## Mo(CO)6 adsorbed on Si(111), with one CH3 on each top Si atom, coverage 0.87 per nm², intact
r²SCAN+rVV10 results
q_ads (Bader, net): -0.02 e
vacuum level shift upon adsorption: -0.02 eV

## CHNH(ads) → HCN(ads) + H(ads) on TiSi(210) (Si termination, b < c < a setting)
RPBE//rev-vdW-DF2 results
remark: not checked against measurements
reaction energy relative to isolated adsorbed species, without coadsorbate interactions: 0.24 eV

## decomposition AlHCl* → AlH* + Cl* over Al-terminated γ-TiAl(110)
harmonic transition-state theory on RPBE//rev-vdW-DF2 results
log10(kf/s⁻¹) at 200 °C: 9.4
log10(kf/s⁻¹) at 300 °C: 10.0
log10(kf/s⁻¹) at 400 °C: 10.4
log10 kb (s⁻¹ per site, unit coverages) at 300 °C: 11.8

## melt-quenched amorphous InGaZnO4 (quench rate 270 K/ps), O atom (bonded to 3 In and 1 Zn at 2.02 to 2.32 Å), non-defective cell, melt-quench realization 7
HSE06 on r²SCAN geometries results
remark: such values missed their lab check; a learned potential made the glass
¹⁷O quadrupolar coupling constant C_Q: -3.74 MHz

## Cu9S5 in R-3m, r2SCAN structure
hybrid DFT (HSE06) results
areal ballistic conductance for transport normal to the (0001) plane: 0.126 ×10¹⁵ S/m²
areal ballistic conductance for transport normal to the (10-10) plane: 0.287 ×10¹⁵ S/m²
areal ballistic conductance for transport normal to the (11-20) plane: 0.283 ×10¹⁵ S/m²
areal ballistic conductance for transport normal to the (10-11) plane: 0.286 ×10¹⁵ S/m²

## an As dangling bond (backed by one As, one Ga and one In) near the interface of Al2O3 on As-terminated In0.5Ga0.5As(001), 1.4 Å into the In0.5Ga0.5As from interface 2, the lower As-terminated (001) face of In0.5Ga0.5As against Al2O3, total charge 0, reaction: among the atoms of As• + HF, a step that breaks As-H and forms As-H
hybrid DFT (HSE06) results
remark: one path at one site in one model; the dangling bond's spin starts on another atom; the products have a lower arrangement; not checked against measurements
reaction energy ΔEr (EFS − EIS): -0.03 eV

## iodine adatom on Si-terminated IrSi(011) (axes chosen so that b < a < c)
RPBE//rev-vdW-DF2 results
remark: the same calculation in rev-vdW-DF2 missed its lab check on binding energies
harmonic free energy of adsorption at 10 Pa and 200 °C: -1.15 eV
harmonic free energy of adsorption at 10 Pa and 300 °C: -0.95 eV
harmonic free energy of adsorption at 10 Pa and 400 °C: -0.74 eV

## amorphous indium-zinc oxide (1:1 In:Zn), In atom (bonded to 5 O; to 6 O without the defect; 2.46 Å from the defect) at an O vacancy holding one H (charge -1; as H on metal; the missing O was bonded to 3 In and 1 Zn; nearest metals In at 1.7 Å, In at 2.3 Å, In at 2.5 Å, In at 2.5 Å and Zn at 3.5 Å)
LAK on r²SCAN geometries results
remark: such values missed their lab check, which had only other elements; a learned potential made the glass; it may ionize in a larger cell; metals trap two of the electrons, and in HSE06 such forms are almost never as stable as charge +1
¹¹⁵In quadrupolar coupling constant C_Q: -161 MHz

## amorphous Si3N4 with surface densities of 4.3 NH2 and 4.3 NH per nm², TiBr4 adsorbed, 1.16 nm² surface unit cell, gas-phase pressure of 10 Pa
transition-state theory on optB88-vdW//r²SCAN+rVV10 results
remark: not checked against measurements; includes a surface proton's move; one patch of a glass that a learned potential made; the slab has a lower form
log10(equilibrium coverage) of the molecularly adsorbed species at 250 °C, as a fraction of sites and with reactions neglected: 0.0

## an isolated pair of neutral Cl and Mo atoms, lowest electronic state found, head-on collision, by centre-of-mass energy
scalar-relativistic LDA results
remark: not checked against measurements
distance of closest approach at 1000 eV: 0.546 Å
distance of closest approach at 3000 eV: 0.3737 Å

## one Ag atom on free-standing monolayer 1H-MoS2 with two neighbouring empty S columns
HSE06+rVV10 on r²SCAN+rVV10 geometries results
remark: not checked against measurements
activation energy for penetration of the sheet from the site where it lands: 2.74 eV

## cyclo-CH2CHCHCHCHCH adsorption structure on Mo(321)
rev-vdW-DF2 results
d_min(C–Mo), adsorbate C to surface Mo: 2.27 Å
longest intra-adsorbate C-C bond length: 1.53 Å

## gas-phase reaction e + RuH3 → RuH2⁺ + H + 2e with rearrangement of the fragment ion
ωB97M-V//ωB97X-D3(BJ) results
remark: not checked against measurements
0 K thermochemical threshold energy: 9.82 eV

## hydrogen loss from adsorbed SiHF2 (SiHF2* → SiF2* + H*) on the Ni/Si-terminated NiSi(010) slab with bulk axes b < a < c
harmonic transition-state theory on RPBE//rev-vdW-DF2 results
log10(kf/s⁻¹) at 200 °C: 10.6
log10(kf/s⁻¹) at 300 °C: 11.1
log10(kf/s⁻¹) at 400 °C: 11.4
log10 kb (s⁻¹ per site, unit coverages) at 300 °C: 7.4

## thermal ALD of WSi2 on Si-terminated tetragonal WSi2(112) using WF6 and then Si2H6, doses: 10 Pa for 2 s then 100 Pa for 10 s, with 5 s purges
a mean-field microkinetic model on r²SCAN+rVV10//rev-vdW-DF2 (worse than guessing on published processes) results
remark: this model missed its lab check; some by-products' volatility is assumed; saturation is unsure, as dense layers rebuild the surface; a dose's limit may be the assumed depth at some temperatures
ALD window lower temperature limit, 50–400 °C scan: 325 °C
upper temperature limit of the ALD window (scanned from 50 to 400 °C): 400 °C

## H transfer to the surface, AlH2(N(CH3)3)* → AlH(N(CH3)3)* + H*, on Al/Ni-terminated NiAl(110)
optB88-vdW//rev-vdW-DF2 results
remark: the same calculation in rev-vdW-DF2 missed its lab check
activation energy from the adsorbed reactant: 0.19 eV